Calculated properties

r²SCAN predicts that Ba3Pt4In7 [C2/m] has a ⟨V_Bader⟩(Ba) of 25.2 Å^3, a ⟨V_Bader⟩(Pt) of 28.6 Å^3 and a ⟨V_Bader⟩(In) of 23.1 Å^3.
r²SCAN gives TaW4Mo [P-3m1] a stiffness coefficient c11 of 472 GPa, a stiffness coefficient c12 of 196 GPa, a stiffness coefficient c13 of 210 GPa, a stiffness coefficient c33 of 465 GPa, a stiffness coefficient c44 of 151 GPa and a stiffness coefficient c14 of 20.4 GPa.
r²SCAN+rVV10 gives C22H24O16Pr2 [P-1] a hole density-of-states effective mass of 7.8 mₑ, a valence band effective density of states Nv at 300 K of 5.5e+20 cm^-3 and a ΔE(VB1–VB2) of 0.13 eV.
r²SCAN gives Sr8CrRh3O16 [I-42m] a nearest-neighbour Cr–O distance of 1.88 Å, a nearest-neighbour Rh–O distance of 1.95 Å and a nearest-neighbour Sr–O distance of 2.44 Å.
r²SCAN gives Hf4InSnC2 [P-6m2] a Re(ε) at 633 nm of 0.78 and an imaginary part of the relative permittivity at 633 nm of 16.
HSE06 gives Ba2YbReO6 [Fm-3m] a maximum absolute site-projected moment within Yb spheres of 0.97 μ_B and a maximum absolute site-projected moment within Re spheres of 0.88 μ_B.
r²SCAN+rVV10 gives C20H32Cl2CuN4O12 [P-1] a ⟨V_Bader⟩(N) of 9.4 Å^3, a ⟨V_Bader⟩(H) of 3.7 Å^3, a ⟨V_Bader⟩(Cu) of 9.3 Å^3, a ⟨V_Bader⟩(C) of 9.9 Å^3, a ⟨V_Bader⟩(O) of 17.5 Å^3 and a ⟨V_Bader⟩(Cl) of 32.3 Å^3.
r²SCAN gives Sr2Pd4Ge3Bi [P-4m2] a ⟨V_Bader⟩(Sr) of 18.7 Å^3, a ⟨V_Bader⟩(Pd) of 22.2 Å^3, a ⟨V_Bader⟩(Ge) of 19.9 Å^3 and a ⟨V_Bader⟩(Bi) of 25.9 Å^3.